DFT results

| crystal | space group | system | method | computed band gap [eV] |
|---|---|---|---|---|
| AuSnSb | P213 | no spin | r2SCAN meta-GGA | 0.00 |